Calculated properties

Q: What does LDA give for Al<sub>0.75</sub>Sc<sub>0.25</sub>N with dual cation substitution by Zn (8.33%) and Hf (8.33%) in the layered-hexagonal (h-BN-type) phase, layers held planar (unstressed, disorder represented by a single Al<sub>28</sub>Sc<sub>12</sub>Hf<sub>4</sub>Zn<sub>4</sub>N<sub>48</sub> quasirandom cell) (remark: not checked against measurements)?
A: The total energy relative to the wurtzite structure is 37.8 meV per formula unit.

Q: What does optB88-vdW//rev-vdW-DF2 give for AlHCl(ads) → AlH(ads) + Cl(ads) on Al-terminated D023-ZrAl<sub>3</sub>(110) (remark: this method puts whole depositions too far uphill)?
A: The reaction energy relative to isolated adsorbed species, without coadsorbate interactions is 0.01 eV.

Task: estimate the ωB97X-D3(BJ) result for the product complex of the gas-phase silylation GaF3 + Si2Cl6 → Ga(SiCl3)F2 + SiCl3F (singlet).
Answer: S − ΣS(free reactants) at 298 K, 1 bar -146.6 J/(mol K) and net charge of the first reactant fragment from Hirshfeld population analysis -0.25 e

Q: What does r²SCAN+rVV10 give for the reaction O-H* + SiMe(OMe)3 + MeNH2 → O-SiMe(OMe)2* + MeOH + MeNH2 (first ligand exchange) on α-cristobalite SiO<sub>2</sub>(101) surface with 4.9 single silanol groups/nm² (1.63 nm² supercell)?
A: The shift in the cell's dipole toward the vacuum after the step and purge of any gaseous product, referenced to the pre-step surface is 0.53 e Å.

Q: What does r2SCAN give for the Nb-F pair (Nb<sub>Hf</sub>–F<sub>i</sub>) in monoclinic HfO<sub>2</sub> (lowest-energy configuration for each charge state) (remark: not checked against measurements)?
A: The relaxation volume in charge state +1 with the Fermi level at the valence band maximum is -3.7 Å³ and the V<sub>rel</sub> (q = +1, E<sub>F</sub> = CBM) is -2.8 Å³.

Task: estimate the HSE06 on r²SCAN geometries result for an O atom (bonded to 3 In; to 4 In without the defect; 2.44 Å from the defect) at an O vacancy with one H 2.8 Å away (charge -1; as H on metal; the missing O was bonded to 3 In and 1 Ga; the metals nearest to the vacant site are Ga at 1.4 Å, In at 2.0 Å, In at 2.5 Å, In at 3.6 Å and Ga at 3.9 Å) in amorphous In-Ga-Zn-O (In:Ga:Zn = 3:1:1) (remark: such values missed their lab check; a learned potential made the glass; metals trap two of the electrons, and in HSE06 such forms are almost never as stable as charge +1).
Answer: NQCC C_Q for ¹⁷O 2.08 MHz

Task: estimate the HSE06 result for N on O's site near the interface of amorphous HfO2 on amorphous InGaZn4O7 (5.5 Å into the amorphous HfO2 from interface 2, at a site bonded to 4 Hf) (remark: one site in one model).
Answer: total spin magnetic moment (q = -1) 0.00 μB, d<sub>min</sub> of the N atom (bond to Hf, q = -1) 2.031 angstrom and partial charge of the nitrogen atom from intrinsic atomic orbitals, charge state -1 -0.89 e

Q: What does rev-vdW-DF2 give for solid Ga(C8H7F3NO2)3 (C8H7F3NO2 has SMILES Cc1nc(C=C([O-])C(F)(F)F)oc1C) (molecular crystal, space group Pbca, 8 formula units per primitive cell, hypothetical packing copied from the Al analogue)?
A: The mean distance between bonded gallium and oxygen atoms is 1.988 angstrom, the mean distance between bonded gallium and nitrogen atoms is 2.069 angstrom, the shortest intermolecular carbon–hydrogen contact distance is 2.67 angstrom, the shortest intermolecular fluorine–hydrogen contact distance is 2.36 angstrom and the shortest intermolecular fluorine–carbon contact distance is 2.98 angstrom.

Q: What does LDA on PBEsol geometries give for randomly placed Cr atoms on Ti sites in TiSi2 (space group Fddd) (11.9 per 100 lattice sites, or 36% of the Ti sites, begun with parallel moments)?
A: The g(E<sub>F</sub>), electronic density of states per atom at the Fermi level is 0.45 states/(eV atom).

Task: estimate the r²SCAN+rVV10 result for N<sub>2</sub> on the (101) face of fluorinated anatase TiO<sub>2</sub> with 5.2 terminal F and 5.2 bridging F per nm² (intact molecule, surface coverage 0.86 nm^-2).
Answer: Q<sub>Bader</sub>(adsorbate), net 0.01 e and adsorbate-induced shift of the vacuum level -0.02 eV

Task: estimate the DD-r²SCAN result for a vacancy of Ga next to interstitial H in beta-Ga2O3 (space group C2/m) (on the Ga site with 4 O neighbours at a mean 1.84 Å, net spin 1 μB at charge +1 and 2 μB at charge 0, in a metastable form at charge +1) (remark: may be a broken-symmetry spin state; one charge is never the lowest (negative U); the spin is unsure).
Answer: (+/0) defect level above the top of the valence band 1.74 eV and (+/0) defect level below the bottom of the conduction band 3.80 eV

Q: What does r2SCAN give for Ge on Si's site next to S on C's site in 4H-SiC (space group P63mc) (on the hexagonal site of C and the hexagonal site of Si, net spin 1 μB at charge +1 and 0 μB at charge 0) (remark: the pair isn't bound at some charges; such values missed their lab check)?
A: The structural relaxation energy of the q = +1 state from the atomic positions of the q = 0 state is 0.50 eV, the S (q = +1, from the q = 0 geometry) is 9.8, the accepting-mode phonon energy ħΩ for charge state +1, along the +1/0 configuration coordinate is 46 meV, the structural relaxation energy of the q = 0 state from the atomic positions of the q = +1 state is 0.29 eV, the S (q = 0, from the q = +1 geometry) is 5.2 and the accepting-mode phonon energy ħΩ for charge state 0, along the +1/0 configuration coordinate is 45 meV.

Task: estimate the r2SCAN result for polar o-HfO<sub>2</sub> co-doped on the cation sublattice with Ba (6.25%) and W (6.25%) (unstressed, one Hf<sub>28</sub>Ba<sub>2</sub>W<sub>2</sub>O<sub>64</sub> SQS, uniform polarization inversion, SA-type oxygen displacement across the cation planes, Pbcm structure on the path) (remark: the same calculation in r2SCAN+rVV10 missed its lab check; real films switch at far lower fields).
Answer: forward-switching intrinsic E<sub>c</sub>, from the steepest gradient of the energy–polarization path 17.3 MV/cm and E<sub>c</sub>,int from the path's maximum slope, backward direction 13.8 MV/cm

Task: estimate the HSE06 result for the N-vacancy pair (N<sub>O</sub>–Vac<sub>Zn</sub>) in B4 OZn (spin-polarized, total moment 2 μB at charge state +1 and 1 μB at charge state 0, not the lowest-energy structure but a metastable one at charge state +1) (remark: one charge is never the lowest (negative U); such energies were too low in their lab check).
Answer: E<sub>abs</sub> for electron photoemission to the conduction band from q = 0 (vertical) 1.95 eV and vertical emission energy for recombination of a valence band hole with the defect in charge state 0 0.60 eV

Q: What does PBEsol on HSE06 geometries give for Cu on the Hf site in HfO<sub>4</sub>Si (space group I4<sub>1</sub>/amd) (charge 0, spin 3/2, about Cs symmetry, nucleus: O with 1 Si at 1.63 Å, 1 Cu at 1.99 Å and 1 Hf at 2.14 Å, 1.99 Å from the atom with the most spin, mean of 2 alike) (remark: a lower, rearranged state exists; the ground state is unsure)?
A: The ¹⁷O A<sub>iso</sub> is -15.4 MHz, the A<sub>dip</sub>(¹⁷O) (A∥ = A<sub>iso</sub> + 2A_dip) is -12.5 MHz, the ¹⁷O C<sub>Q</sub> is 5.00 MHz and the ∫(ρ↑ − ρ↓) dV over the atom's Voronoi cell is 0.224 electrons.

Q: What does DD-PBE0 on HSE06 geometries give for the Ca-F pair (Ca<sub>Al</sub>–F<sub>O</sub>) in corundum (Al<sub>2</sub>O<sub>3</sub>) (charge -1, spin 1/2, about C1 symmetry, nucleus: O with 4 Al at 1.86 to 1.99 Å, 1.88 Å from the atom with the most spin) (remark: this charge is never the stable one)?
A: The ¹⁷O A<sub>iso</sub> is -99.0 MHz, the A<sub>dip</sub>(¹⁷O) (A∥ = A<sub>iso</sub> + 2A_dip) is -6.22 MHz, the ¹⁷O C<sub>Q</sub> is 2.07 MHz and the ∫(ρ↑ − ρ↓) dV over the atom's Voronoi cell is 0.067 electrons.

Q: What does HSE06 ΔSCF on r²SCAN geometries give for an O atom (neighbours Ga at 1.86 Å (which has 5 O), Ga at 1.92 Å (3 O), In at 2.21 Å (6 O); 2.36 Å from the defect) at an O vacancy with one H 2.9 Å away (charge -1; as H on metal; the missing O was bonded to 1 In and 2 Ga; the metals nearest to the vacant site are Ga at 1.4 Å, Ga at 1.6 Å, In at 2.2 Å, Ga at 2.8 Å and Ga at 3.5 Å) in amorphous In-Ga-Zn oxide (In:Ga:Zn = 2:3:1) (remark: not checked against measurements; a learned potential made the glass; metals trap two of the electrons, and in HSE06 such forms are almost never as stable as charge +1; without the cell's charged background, about 0.2 eV higher per unit of positive charge)?
A: The ΔBE(O 1s) relative to the O mean in the defect-free film is -0.71 eV.

Q: What does HSE06 on r²SCAN geometries give for an O atom (bonded to 2 Ga and 2 Zn; 3.80 Å from the defect) at an O vacancy (charge +2; the missing O was bonded to 2 Ga and 1 Zn; nearest metals Zn at 1.9 Å, Ga at 2.5 Å, Ga at 2.8 Å, Ga at 2.8 Å and Ga at 3.2 Å) in amorphous Ga-Zn mixed oxide with a molar Ga-to-Zn ratio of 2:1 (remark: such values missed their lab check; a learned potential made the glass)?
A: The NQCC C_Q for ¹⁷O is 1.86 MHz.

Task: estimate the rev-vdW-DF2 result for SiH<sub>3</sub>SiH<sub>2</sub> adsorbed on the Si-terminated Mo<sub>3</sub>Si(110) surface pre-covered by 17.7 F nm⁻² (surface cell area 1.35 nm²) (remark: this method missed its lab check on clean surfaces; the surface itself rearranges; the layer rearranges into a higher form than its reference, and a lower one may exist; an adsorbed state may be short-lived).
Answer: formation energy referenced to gas-phase SiH<sub>4</sub> and H<sub>2</sub> 1.46 eV

Task: estimate the r2SCAN result for an O atom (bonded to 2 In and 2 Zn; 2.78 Å from the defect) at an O vacancy holding two H (charge +2; as one H on metal and a hydroxyl; the missing O was bonded to 3 In and 1 Zn; nearest metals In at 2.2 Å, In at 2.4 Å, Zn at 2.5 Å, In at 3.1 Å and In at 3.2 Å) in amorphous In-Ga-Zn-O (In:Ga:Zn = 1:3:6) (remark: such values missed their lab check; a learned potential made the glass).
Answer: NQCC C_Q for ¹⁷O 3.12 MHz and quadrupole asymmetry parameter η 0.17

Task: estimate the r²SCAN on r²SCAN+rVV10 geometries result for a C atom (in C2H5Zn; bonded to 3 H and C) of reacted ZnEt2 (split into C2H5ClZn (with Cl from the slab, on Cl) and C2H5 (on Ge)) on Si0.5Ge0.5(100)-(2×1), with one Cl on each dimer atom (coverage 0.82 per nm²) (remark: one random arrangement of the alloy; other products may be lower).
Answer: ground-state partial charge on C from Bader analysis 0.01 e, C Bader charge (core-hole state, incl. hole charge) -1.11 e and ΔN<sub>Bader</sub> of the adsorbate (core-hole state minus ground state, overestimates charge transfer) 0.15

Task: estimate the RPBE//rev-vdW-DF2 result for Al(iPr-amd)(C2H5)2 adsorbed on Al/Cu-terminated η2-CuAl(001) (axes b < c < a) (iPr-amd: N,N'-diisopropylacetamidinate) (remark: the same calculation in rev-vdW-DF2 missed its lab check; some starts fell apart, so it may be short-lived).
Answer: E<sub>ad</sub> (negative = bound) 1.27 eV and formation energy taking Al(s), CH<sub>4</sub>(g), NH<sub>3</sub>(g) and H<sub>2</sub>(g) as the reference states 11.84 eV

Q: What does TASK give for interstitial H in the near-interface region of the HfO<sub>2</sub>/GaN(0001) system (4.6 Å from interface 2 into the amorphous HfO<sub>2</sub> layer, N-polar GaN(000-1) in contact with a-HfO<sub>2</sub>, +1 charge state bonded to 1 O, -1 charge state bonded to 3 Hf) (remark: one site in one model; the H stays a proton, with its electrons on the stack's own atoms; the same calculation in HSE06 missed its lab check)?
A: The effective U for charge state 0 is -2.90 eV.

Task: estimate the r2SCAN result for an O atom (bonded to 4 In; 3.61 Å from the defect) at an O vacancy (charge +2; the missing O was bonded to 3 In and 1 Zn; nearest metals In at 2.3 Å, In at 2.5 Å, In at 2.6 Å, In at 2.8 Å and Zn at 2.9 Å) in amorphous In-Zn mixed oxide with a molar In-to-Zn ratio of 2:1 (remark: such values missed their lab check; a learned potential made the glass; includes a lasting rearrangement of the glass).
Answer: NQCC C_Q for ¹⁷O 2.13 MHz and quadrupole asymmetry parameter η 0.84